Calculated properties

When an O vacancy near the interface of amorphous Al2O3 on bixbyite In2O3(001) (4.0 Å into the amorphous Al2O3 from interface 1, at a site bonded to 3 Al) is calculated with TASK (remark: one site in one model; a metastable level in HSE06; the same calculation in HSE06 missed its lab check), the ε(+1/0) − E$_{VBM}$ of bixbyite In$_2$O$_3$ is 2.67 eV.